{"compound": "MgAgCu2", "space_group": "P4/mmm, tetragonal", "system": "constrained to the MgRhCu2 lattice", "method": "r2SCAN", "product of resistivity and electron mean free path in the ab plane [10⁻¹⁶ Ω m²]": 7.453, "ρ × λ parallel to the c axis [10⁻¹⁶ Ω m²]": 7.487}
{"compound": "Ru2Rh", "space_group": "I4/mmm, tetragonal", "method": "SOGGA", "product of resistivity and electron mean free path in the ab plane [10⁻¹⁶ Ω m²]": 4.003, "ρ × λ parallel to the c axis [10⁻¹⁶ Ω m²]": 6.741}
{"compound": "La2RhZnC", "space_group": "P4/mmm, tetragonal", "method": "PBEsol", "product of resistivity and electron mean free path in the ab plane [10⁻¹⁶ Ω m²]": 16.26, "ρ × λ parallel to the c axis [10⁻¹⁶ Ω m²]": 10.06, "VRH Poisson's ratio": 0.324, "longitudinal sound velocity v_l (polycrystalline) [km s⁻¹]": 4.507, "S-wave velocity of the polycrystalline material [km s⁻¹]": 2.301, "Debye temperature from elastic constants [K]": 276.3}
{"compound": "HfCuSn", "space_group": "P-6m2", "method": "PBEsol", "product of resistivity and electron mean free path in the ab plane [10⁻¹⁶ Ω m²]": 37.07, "ρ × λ parallel to the c axis [10⁻¹⁶ Ω m²]": 28.49, "VRH Poisson's ratio": 0.279, "longitudinal sound velocity v_l (polycrystalline) [km s⁻¹]": 4.375, "S-wave velocity of the polycrystalline material [km s⁻¹]": 2.424, "Debye temperature from elastic constants [K]": 306.6}
{"compound": "WRu2Ga", "space_group": "P4/mmm, tetragonal", "method": "LDA", "product of resistivity and electron mean free path in the ab plane [10⁻¹⁶ Ω m²]": 6.447, "ρ × λ parallel to the c axis [10⁻¹⁶ Ω m²]": 42.63}
{"compound": "Ti3WNi2", "space_group": "P4/mmm, tetragonal", "method": "PBEsol", "product of resistivity and electron mean free path in the ab plane [10⁻¹⁶ Ω m²]": 6.837, "ρ × λ parallel to the c axis [10⁻¹⁶ Ω m²]": 13.42, "VRH Poisson's ratio": 0.358, "longitudinal sound velocity v_l (polycrystalline) [km s⁻¹]": 5.364, "S-wave velocity of the polycrystalline material [km s⁻¹]": 2.521, "Debye temperature from elastic constants [K]": 350.6}
{"compound": "CaPt2Sn", "space_group": "P4/mmm, tetragonal", "method": "PBEsol", "product of resistivity and electron mean free path in the ab plane [10⁻¹⁶ Ω m²]": 11.93, "ρ × λ parallel to the c axis [10⁻¹⁶ Ω m²]": 8.393}
{"compound": "V2In", "space_group": "I4/mmm, tetragonal", "system": "-1.5% [001] uniaxial strain", "method": "PBEsol", "product of resistivity and electron mean free path in the ab plane [10⁻¹⁶ Ω m²]": 8.698, "ρ × λ parallel to the c axis [10⁻¹⁶ Ω m²]": 47.13, "strain energy [meV/atom]": 1.873, "uniaxial stress (tension positive) [GPa]": -2.650}